DFT results

At the r²SCAN level, D022 NbAl₃ in I4/mmm shows a bulk modulus of 137 GPa.
According to r2SCAN+U, monoclinic bismuth manganese scandium oxide Bi₂MnScO₆ in C2/c has a bulk modulus of 96 GPa.
According to r²SCAN, orthorhombic potassium bismuth copper sulfide KBi₂CuS₄ in Cmc2₁ has a bulk modulus of 30 GPa.
At the r²SCAN level, monoclinic Sr(SCN)₂ in C2/c shows a bulk modulus of 27 GPa.
At the GGA-PBEsol level, rhombohedral Hf₂AsTe₂ in R3̄m shows a bulk modulus of 41 GPa.
According to r2SCAN+rVV10, monoclinic Cs₂Cd₂Te₂S in C2/m has a bulk modulus of 21 GPa.
According to r2SCAN+rVV10, orthorhombic Bi₂SeS₂ in Pnma has a bulk modulus of 30 GPa.
According to r²SCAN, monoclinic scandium zirconium nitride Sc₃Zr₂N₄ in C2/m has a bulk modulus of 184 GPa.
At the r2SCAN+rVV10 level, tetragonal Ca-In compound CaIn in I4/mmm shows a bulk modulus of 40 GPa.
According to r²SCAN, monoclinic titanium iron phosphide TiFe₁₅P₆₄ in C2 has a bulk modulus of 142 GPa.
At the r2SCAN+rVV10 level, orthorhombic sodium aluminum oxide NaAlO₂ in Pna2₁ shows a bulk modulus of 90 GPa.
At the r²SCAN level, Ag2In2GeS6 in Cc shows a bulk modulus of 37 GPa.
At the r2SCAN+rVV10 level, monoclinic Ag₂CdGeTe₃Se in Cm shows a bulk modulus of 45 GPa.
According to r2SCAN+rVV10, trigonal silver lead bismuth telluride AgPbBiTe₃ in P3m1 has a bulk modulus of 48 GPa.
According to r²SCAN, monoclinic titanium platinum silicide Ti₁₆PtSi₃₁ in C2 has a bulk modulus of 149 GPa.
At the r2SCAN+rVV10 level, hexagonal Sr₃Co(CN)₃ in P6₃/m shows a bulk modulus of 68 GPa.
According to r²SCAN, tetragonal Cs₃Ta(O₂)₄ in I4̄2m has a bulk modulus of 31 GPa.
At the r²SCAN level, tetragonal cobalt aluminum silicide Co₅Al₄Si in P4/mmm shows a bulk modulus of 201 GPa.
Measurements on Nb (bcc, Im-3m) find a bulk modulus of 168 GPa. According to r²SCAN, cubic Nb in Im3̄m (spin-paired calculation) has a bulk modulus of 176 GPa.
At the r²SCAN level, tetragonal barium molybdenum oxide Ba₃Mo₂O₇ in I4/mmm shows a bulk modulus of 133 GPa.
According to r2SCAN+rVV10, Al2SbAs in P-4m2 has a bulk modulus of 66 GPa.
According to r2SCAN+U, Sr2MoO4 in Cmce has a bulk modulus of 131 GPa.
At the r2SCAN+rVV10 level, rhombohedral thallium magnesium chloride Tl₂Mg₃Cl₈ in R3̄m shows a bulk modulus of 27 GPa.
According to r2SCAN+rVV10, Mg5Rh3 in P4/mmm has a bulk modulus of 83 GPa.
At the r²SCAN level, orthorhombic tantalum niobium oxide TaNbO₅ in Pnma shows a bulk modulus of 109 GPa.
At the r2SCAN+rVV10 level, tetragonal indium aluminum nitride In₂AlN₃ in I4̄m2 shows a bulk modulus of 164 GPa.
According to r2SCAN+rVV10, tetragonal Mg-Pt-In compound Mg₂Pt₃In in P4/mmm has a bulk modulus of 150 GPa.
At the r²SCAN level, orthorhombic yttrium scandium sulfide YSc₂S₄ in Cmcm shows a bulk modulus of 89 GPa.
Experimentally, ZrC (Fm-3m) has a bulk modulus of 220 GPa (single crystal, 298 K). According to GGA-PBEsol, B1 ZrC has a bulk modulus of 237 GPa.
According to r²SCAN, monoclinic mercury cadmium vanadium oxide Hg₁₂Cd₁₁VO₂₄ in C2/m has a bulk modulus of 76 GPa.
At the r2SCAN+rVV10 level, rhombohedral mercury tin fluoride HgSnF₆ in R3̄ shows a bulk modulus of 32 GPa.
At the r²SCAN level, cubic tantalum cadmium nitride Ta₃Cd₂N in P4₁32 shows a bulk modulus of 203 GPa.